Computed values

We ran VASP (PBE, one k-point) on Te in 3 µm of silicon, doped to 1.2e15 cm⁻³ and found that its last level's depth under the conduction edge is 0.382 eV and its log10 of the dark current is -16.7 A/cm².